| compound | space group | case | functional | surface formation energy [J/m²] |
|---|---|---|---|---|
| (11-20)-oriented SrGeTeO6 surface | P312, #149 | top layer 2 O, then O | r2SCAN | 1.26 |
| (011)-oriented Hf2ZrN4 surface | Cmcm, #63 | top layer N, then N, Hf, N, Zr and Hf | r2SCAN | 1.93 |
| (01-12)-oriented Rb4CdBr6 surface | R-3c, #167 | top layer a half-occupied layer of Rb, then Br | r2SCAN+rVV10 | 0.30 |
| (10-10)-oriented LuCuIn surface | P-62m, #189 | top layer a half-occupied layer of LuCuIn, then In | r2SCAN | 1.47 |
| (101)-oriented ZnSnBi2 surface | I-42d, #122 | top layer a half-occupied layer of Bi, then Zn | r2SCAN+rVV10 | 0.57 |
| (101)-oriented Ag5(PO4)Te surface | P4/nmm, #129 | top layer 2 O, then O | r2SCAN | 0.33 |
| MgHg2 | I4/mmm | (110) surface, ending in MgHg2 over MgHg2 | r2SCAN | 0.34 |
| (0001)-oriented Hf2(CN2)N2 surface | P-3m1, #164 | top layer N, then Hf | r2SCAN | 1.49 |
| (010)-oriented NaNd2OsO6 surface | P21/c, #14 | top layer O, then O | r2SCAN | 1.41 |
| Fe3Ge2 | R-3m | (10-11) surface, ending in FeGe over Ge | r2SCAN | 1.41 |
| BaAuScTe3 | P21/m | (10-1) surface, ending in Ba over Te | r2SCAN+rVV10 | 0.59 |
| (0001)-oriented Y5Si3C surface | P63/mcm, #193 | top layer a half-occupied layer of Y2C, then Y3Si3 | r2SCAN | 1.07 |
| (110)-oriented Cu2GeTeS2 surface | Imm2, #44 | top layer a half-occupied layer of Te, then Cu | r2SCAN | 0.51 |
| (101)-oriented C11b TaNi2 surface | - | top layer Ni, then Ta | r2SCAN | 3.12 |
| (001)-oriented ErZnAsO surface | P4/nmm, #129 | top layer a half-occupied layer of Zn, then As | r2SCAN | 1.26 |
| (0001)-oriented CaMn8S16 surface | P-3m1, #164 | top layer 4 S, then 4 Mn | r2SCAN+rVV10 | 0.21 |
| (010)-oriented Rb2Se3 surface | Cmc21, #36 | top layer Rb, then Rb and 2 Se | r2SCAN+rVV10 | 0.33 |
| (100)-oriented Np2Co2In surface | P4/mbm, #127 | top layer Np, then Co | r2SCAN | 1.31 |
| (110)-oriented Fe(BF4)F surface | C2/c, #15 | top layer F, then BF | r2SCAN+U | 0.23 |
| BaAl2Sb2O7 | R32 | (01-12) surface, ending in SbO over O | r2SCAN | 0.94 |
| (011)-oriented Ba5In5O12 surface | P-1, #2 | top layer a half-occupied layer of In, then BaO2, In and O | r2SCAN | 0.67 |
| (111)-oriented cubic Mg3P2 surface | - | top layer 3 Mg, then 3 Mg and 3 Mg | r2SCAN | 0.68 |
| Sr3Ir2C | C2/c | (101) surface, ending in Sr over Ir | r2SCAN | 0.75 |
| (110)-oriented Mg6MnS8 surface | Fm-3m, #225 | top layer a half-occupied layer of S, then a half-occupied layer of Mg, a half-occupied layer of S and Mg2MnS4 | r2SCAN | 0.78 |
| Y2Pt | Pnma | (010) surface, ending in Y2Pt over Y2Pt | r2SCAN | 1.11 |
| (100)-oriented TiSnO4 surface | I41md, #109 | top layer O, then TiSnO2 | r2SCAN | 0.94 |
| (010)-oriented Ca2PN3 surface | Cmce, #64 | top layer Ca, then N | r2SCAN | 0.89 |
| (11-20)-oriented Rh3Se8 surface | R-3, #148 | top layer a half-occupied layer of RhSe2, then Se | r2SCAN | 0.76 |
| (11-20)-oriented Ti3TaAl2 surface | P-3m1, #164 | top layer Ti3TaAl2, then Ti3TaAl2 | r2SCAN | 2.18 |
| (001)-oriented Ba2Ag2NiO2Se2 surface | I4/mmm, #139 | top layer a half-occupied layer of Ag, then Se | r2SCAN | 0.81 |
| (101)-oriented MgRh4 surface | I4/m, #87 | top layer a half-occupied layer of Mg, then Rh | r2SCAN | 2.20 |
| (100)-oriented Co3Pt5 surface | P4/mmm, #123 | top layer a half-occupied layer of Co2Pt2, then CoPt3 | r2SCAN | 2.22 |